Computed values

crystal; symmetry; case; theory; remark; net spin moment [μ_B/atom]
NiCu3Al; Cm; -; r²SCAN; -; 0.07
V₂MnBr₆; C2/m, #12; -; r²SCAN; not the ground state; 1.22
BaMnFeP₂; -; (100) film, roughly 8 angstroms thick; r²SCAN; doubtful; 0.63
Fe5Co3Pd2; P4/mmm; -; r²SCAN; -; 2.16